## W(110), with half a layer of O in threefold hollows (2×1), tetrakis(dimethylamido)hafnium adsorbed on a full inhibitor layer of (dimethylamino)trimethylsilane (bound by SiMe3(NMe2) → SiC3H9* + C2H6N*; 1.2 per nm²), less one molecule per cell,, 1.70 nm² cell
rev-vdW-DF2//r2SCAN+rVV10 results
remark: not checked against measurements
non-dissociative adsorption energy (negative if bound): -2.34 eV

## (2×1)-reconstructed Si(100) with each dimer capped by one NH₂ and one H (NH₂ groups all on the same side of the row), reaction Si-H* + Ru(EtCp)2 → Si-Ru(EtCp)* + EtCpH (Ru(EtCp)2 = bis(ethylcyclopentadienyl)ruthenium) at a full inhibitor layer of butanethiol (bound by BuSH + NH2* → C4H9S* + NH3; 3.4 per nm²), less one molecule per cell,, at a gas pressure of 10 Pa, in a 1.18 nm² simulation cell
transition-state theory on rev-vdW-DF2//r2SCAN+rVV10 results
remark: not checked against measurements; a spectator ligand has slipped on or left its metal; an unconfirmed saddle; crowded by its periodic images; its electronic state is in doubt; the separated products may be too high; with estimated vibrations
log10 of the net rate per site in s⁻¹ at 150 °C, ignoring competing reactions: -19.9
log10 of the net rate per site in s⁻¹ at 250 °C, ignoring competing reactions: -16.7
log10 of the net rate per site in s⁻¹ at 350 °C, ignoring competing reactions: -14.6

## OH-terminated amorphous HfO₂ (6.7 OH nm⁻²), reaction Hf(NMe2)4 → HfC8H24N4(H)* (in which the surface's O-H bond parts, with what it took from the surface in brackets; Hf(NMe2)4 = tetrakis(dimethylamido)hafnium) at a full inhibitor layer of pinacolborane (bound by HBpin + H* → BC6H12O2* + H2; 3.3 per nm²), at a gas pressure of 10 Pa, in a 1.19 nm² simulation cell
transition-state theory on ωB97M-V//r2SCAN+rVV10 results
remark: not checked against measurements; a higher saddle may lie on the way; one patch of a glass that a learned potential made; with estimated vibrations
Arrhenius activation energy at 250 °C, relative to the adsorbed state: 2.81 eV
log k (base 10, k in s⁻¹) for the surface reaction from the adsorbed state at 250 °C: -17.2
base-10 logarithm of the reverse rate coefficient in s⁻¹ at 250 °C: 5.9
lg(rf / s⁻¹) per site, reverse reaction excluded, T = 250 °C: -25.9

## amorphous MoO3 with 4.1 OH per nm² (a model of molybdenum's native oxide), reaction C6H6N* + H2 → aniline + H* at a full inhibitor layer of aniline (bound by aniline + OH* → C6H6N* + H2O; 2.7 per nm²), 1.46 nm² cell
rev-vdW-DF2//r2SCAN+rVV10 results
remark: r2SCAN+rVV10 missed its lab check on layers' densities and losses; one patch of a glass that a learned potential made
energy change of reaction from isolated reactants to adsorbed products: 0.44 eV

## OH-terminated amorphous SiO₂ (4.1 OH nm⁻²), reaction O-H* + Ru(EtCp)(NC4H4) → O-Ru(EtCp)* + pyrrole (Ru(EtCp)(NC4H4) = (ethylcyclopentadienyl)(pyrrolyl)ruthenium) at a full inhibitor layer of (dimethylamino)trimethylsilane (bound by SiMe3(NMe2) + H* → SiC3H9* + C2H7N; 2.8 per nm²), 1.45 nm² surface unit cell
HSE06-D3(BJ)//r2SCAN+rVV10 results
remark: not checked against measurements; one patch of a glass that a learned potential made; the slab has a lower form
ETS − E(separated reactants): 0.22 eV
ETS − EIS, with the adsorbed state as initial state (IS): 0.90 eV
change in transition-state energy due to the inhibitor (inhibited − uninhibited, most favorable site on each): 0.62 eV
reaction energy including product desorption, relative to the separated reactants: 1.20 eV

## clean (100)-oriented TiN surface, reaction C5H9O2* → C4H9* + CO2 at a full inhibitor layer of pivalic acid (bound by tBuCOOH → C5H9O2* + ½ H2; 3.9 per nm²), 1.78 nm² surface unit cell
optB88-vdW//r2SCAN+rVV10 results
remark: r2SCAN+rVV10 missed its lab check on layers' densities and losses
overall reaction energy to the desorbed, non-interacting products: 2.67 eV

## bare Cu(111), reaction Ru(PhEt)(Et-chd) → RuC8H12* + C8H10* (Ru(PhEt)(Et-chd) = (1-ethyl-1,4-cyclohexadiene)(ethylbenzene)ruthenium), 1.48 nm² cell, gas at 10 Pa
transition-state theory on rev-vdW-DF2//r2SCAN+rVV10 results
remark: this method missed its lab check on sticking probabilities; an approximate top, which may be no true saddle; with estimated vibrations
log k (base 10, k in s⁻¹) for the surface reaction from the adsorbed state at 250 °C: 4.1

## bare Ru(0001) surface, reaction Ru(tmm)(CO)3 → Ru(tmm)(CO)2* + CO* (Ru(tmm)(CO)3 = tricarbonyl(trimethylenemethane)ruthenium) at a full inhibitor layer of diethyl sulfide (bound by Et2S → C2H5S* + C2H5*; 2.5 per nm²), 1.57 nm² surface unit cell
rev-vdW-DF2//r2SCAN+rVV10 results
remark: not checked against measurements; the inhibitors move aside, over an unknown barrier; the top may be a constrained point on the way into the layer
ETS − E(separated reactants): 0.74 eV
change in transition-state energy due to the inhibitor (inhibited − uninhibited, most favorable site on each): 4.07 eV

## bare Mo(110), reaction [C6H12BO2]* + MoO2Cl2 → Cl* + [C6H12BO2]MoO2Cl* at a full inhibitor layer of pinacolborane (bound by HBpin → BC6H12O2* + ½ H2; 2.6 per nm²), 1.54 nm² cell, gas at 10 Pa
transition-state theory on optB88-vdW//r2SCAN+rVV10 results
remark: not checked against measurements; from a constrained structure, not a true saddle; its electronic state is in doubt; the adsorbed precursor is ionized, so this holds only at about one per cell; the top may be a constrained point on the way into the layer; with estimated vibrations
Arrhenius activation energy at 400 °C, relative to the adsorbed state: 1.42 eV
log k (base 10, k in s⁻¹) for the surface reaction from the adsorbed state at 400 °C: 1.6